Calculations on the Cl-on-Al substitutional defect at a CsCl-type NiAl Σ5 (210)[001] symmetric tilt CSL boundary (1.36 solute atoms per nm²) with DFT (PBEsol) (remark: not checked against measurements) yield an E_seg at the most stable site vs. the same site type in bulk NiAl (negative if bound) of -1.83 eV.